Q: What does LAK on r²SCAN geometries give for an O atom (bonded to 2 Ga and 1 Zn; 2.71 Å from the defect) at an O vacancy (charge 0; the missing O was bonded to 2 Ga and 1 Zn; nearest metals Ga at 0.9 Å, Ga at 2.0 Å, Zn at 2.2 Å, Zn at 2.9 Å and Ga at 3.2 Å) in amorphous In-Ga-Zn oxide (In:Ga:Zn = 2:3:1) (remark: such values missed their lab check; a learned potential made the glass; includes a lasting rearrangement of the glass)?
A: The nuclear quadrupole coupling constant C_Q of ¹⁷O is 4.39 MHz.

Q: What does HSE06 on r²SCAN geometries give for an O atom (bonded to 4 In at 2.12 to 2.33 Å) in non-crystalline In-Ga oxide of metal composition In:Ga = 2:1 (quenched, defect-free, sample ID 8) (remark: such values missed their lab check; a learned potential made the glass)?
A: The nuclear quadrupole coupling constant C_Q of ¹⁷O is 2.09 MHz.

Q: What does LAK on r²SCAN geometries give for an O atom (bonded to 3 In; 3.41 Å from the defect) at an O vacancy (charge +2; the missing O was bonded to 4 In; nearest metals In at 2.2 Å, In at 2.6 Å, In at 2.7 Å, In at 2.8 Å and In at 3.6 Å) in amorphous In2O3 (remark: such values missed their lab check; a learned potential made the glass; includes a lasting rearrangement of the glass)?
A: The nuclear quadrupole coupling constant C_Q of ¹⁷O is 5.23 MHz.

Task: estimate the r2SCAN result for an O atom (bonded to 2 Ga and 1 Zn; 3.20 Å from the defect) at interstitial H (charge -1; as a hydroxyl; nearest metals Zn at 2.3 Å, Zn at 2.4 Å, Ga at 2.6 Å, Zn at 2.9 Å and Ga at 2.9 Å) in amorphous Ga-Zn oxide (Ga:Zn = 1:1) (remark: such values missed their lab check; a learned potential made the glass; metals trap two of the electrons; includes a lasting rearrangement of the glass).
Answer: nuclear quadrupole coupling constant C_Q of ¹⁷O 2.83 MHz and electric-field-gradient (EFG) asymmetry η 0.41

Task: estimate the HSE06 on r²SCAN geometries result for an O atom (bonded to 3 In and 1 Ga; 3.42 Å from the defect) at an O vacancy (charge +2; the missing O was bonded to 3 Ga; nearest metals Ga at 2.0 Å, Ga at 2.2 Å, Ga at 2.3 Å, Ga at 3.2 Å and In at 3.5 Å) in non-crystalline In-Ga oxide of metal composition In:Ga = 1:1 (remark: such values missed their lab check; a learned potential made the glass).
Answer: nuclear quadrupole coupling constant C_Q of ¹⁷O -1.95 MHz

Q: What does HSE06 on r²SCAN geometries give for an O atom (bonded to 4 Zn; 2.57 Å from the defect) at an O vacancy (charge 0; the missing O was bonded to 2 In and 2 Zn; nearest metals In at 1.7 Å, Zn at 1.9 Å, Zn at 2.1 Å, In at 2.9 Å and Zn at 3.2 Å) in non-crystalline In-Zn oxide of metal composition In:Zn = 1:5 (remark: such values missed their lab check; a learned potential made the glass; it may ionize in a larger cell)?
A: The nuclear quadrupole coupling constant C_Q of ¹⁷O is 1.99 MHz.

Task: estimate the r2SCAN result for an O atom (of a hydroxyl; neighbours Ga at 1.92 Å (which has 5 O), Ga at 2.17 Å (5 O); H at 0.970 Å; 0.97 Å from the defect) at interstitial H (charge -1; as a hydroxyl; nearest metals Ga at 2.3 Å, Ga at 2.3 Å, Zn at 3.0 Å, Ga at 3.0 Å and Ga at 3.1 Å) in non-crystalline Ga-Zn oxide of metal composition Ga:Zn = 5:1 (remark: such values missed their lab check; a learned potential made the glass; the structure isn't a minimum in HSE06; metals trap two of the electrons).
Answer: nuclear quadrupole coupling constant C_Q of ¹⁷O 6.32 MHz and electric-field-gradient (EFG) asymmetry η 0.76

Task: estimate the HSE06 on r²SCAN geometries result for an O atom (bonded to 4 In at 2.13 to 2.42 Å) in non-crystalline In-Zn oxide of metal composition In:Zn = 2:1 (quenched, defect-free, sample ID 8) (remark: such values missed their lab check; a learned potential made the glass).
Answer: nuclear quadrupole coupling constant C_Q of ¹⁷O 2.00 MHz

Task: estimate the LAK on r²SCAN geometries result for an O atom (bonded to 1 In, 1 Ga and 1 Zn; 2.93 Å from the defect) at interstitial H (charge -1; as a hydroxyl; nearest metals Zn at 2.5 Å, Zn at 2.6 Å, In at 2.8 Å, Ga at 3.0 Å and In at 3.2 Å) in non-crystalline In–Ga–Zn oxide with [In]:[Ga]:[Zn] = 2:1:3 (remark: such values missed their lab check; a learned potential made the glass; it may ionize in a larger cell; metals trap two of the electrons, and in HSE06 such forms are almost never as stable as charge +1; includes a lasting rearrangement of the glass).
Answer: nuclear quadrupole coupling constant C_Q of ¹⁷O 4.36 MHz

Task: estimate the r2SCAN result for an O atom (bonded to 3 In and 1 Ga; 3.19 Å from the defect) at an O vacancy (charge 0; the missing O was bonded to 4 In; nearest metals In at 1.8 Å, In at 2.0 Å, In at 2.4 Å, In at 2.6 Å and In at 3.3 Å) in amorphous In-Ga oxide (In:Ga = 3:1) (remark: such values missed their lab check; a learned potential made the glass; it may ionize in a larger cell).
Answer: nuclear quadrupole coupling constant C_Q of ¹⁷O -1.29 MHz and electric-field-gradient (EFG) asymmetry η 0.22

Task: estimate the LAK on r²SCAN geometries result for an O atom (bonded to 2 In and 1 Ga; 3.56 Å from the defect) at an O vacancy holding two H (charge +2; as one H on metal and a hydroxyl; the missing O was bonded to 2 In and 1 Ga; nearest metals In at 2.0 Å, In at 2.1 Å, Ga at 2.8 Å, Ga at 3.0 Å and Ga at 3.4 Å) in amorphous In-Ga-Zn oxide (In:Ga:Zn = 3:2:1) (remark: such values missed their lab check; a learned potential made the glass).
Answer: nuclear quadrupole coupling constant C_Q of ¹⁷O -3.66 MHz

Task: estimate the HSE06 on r²SCAN geometries result for an O atom (bonded to 1 In and 2 Ga; 2.90 Å from the defect) at interstitial H (charge +1; as a hydroxyl; nearest metals Ga at 2.3 Å, In at 2.6 Å, In at 2.6 Å, Ga at 2.7 Å and Ga at 2.7 Å) in non-crystalline In-Ga oxide of metal composition In:Ga = 1:2 (remark: such values missed their lab check; a learned potential made the glass).
Answer: nuclear quadrupole coupling constant C_Q of ¹⁷O 5.59 MHz

Q: What does r2SCAN give for an O atom (bonded to 2 In and 1 Zn; 3.94 Å from the defect) at an O vacancy (charge +2; the missing O was bonded to 3 Ga; nearest metals Ga at 1.6 Å, Ga at 2.1 Å, Ga at 2.7 Å, Ga at 2.7 Å and In at 3.2 Å) in a-InGaZnO4 obtained at a quenching rate of 3 K ps⁻¹ (remark: such values missed their lab check; a learned potential made the glass; includes a lasting rearrangement of the glass)?
A: The nuclear quadrupole coupling constant C_Q of ¹⁷O is 6.20 MHz and the electric-field-gradient (EFG) asymmetry η is 0.30.

Task: estimate the HSE06 on r²SCAN geometries result for an O atom (bonded to 3 In at 2.05 to 2.15 Å) in non-crystalline In-Zn oxide of metal composition In:Zn = 5:1 (quenched, defect-free, sample ID 6) (remark: such values missed their lab check; a learned potential made the glass).
Answer: nuclear quadrupole coupling constant C_Q of ¹⁷O 4.59 MHz

Q: What does LAK on r²SCAN geometries give for an O atom (bonded to 1 Ga and 3 Zn; to 1 Ga and 2 Zn without the defect; 3.15 Å from the defect) at interstitial H (charge -1; as a hydroxyl; nearest metals Zn at 2.2 Å, Zn at 2.4 Å, Zn at 2.4 Å, Zn at 2.4 Å and Zn at 2.8 Å) in non-crystalline Ga-Zn oxide of metal composition Ga:Zn = 1:5 (remark: such values missed their lab check; a learned potential made the glass; it may ionize in a larger cell; metals trap two of the electrons, and in HSE06 such forms are almost never as stable as charge +1; includes a lasting rearrangement of the glass)?
A: The nuclear quadrupole coupling constant C_Q of ¹⁷O is 3.08 MHz.

Q: What does HSE06 on r²SCAN geometries give for an O atom (bonded to 1 In and 2 Ga; 2.44 Å from the defect) at an O vacancy with one H 3.0 Å away (charge -1; as H on metal; the missing O was bonded to 3 Ga; the metals nearest to the vacant site are Ga at 1.4 Å, Ga at 1.7 Å, Ga at 2.2 Å, Ga at 3.5 Å and Ga at 3.5 Å) in non-crystalline In-Ga oxide of metal composition In:Ga = 1:5 (remark: such values missed their lab check; a learned potential made the glass; metals trap two of the electrons, and in HSE06 such forms are almost never as stable as charge +1; includes a lasting rearrangement of the glass)?
A: The nuclear quadrupole coupling constant C_Q of ¹⁷O is 4.77 MHz.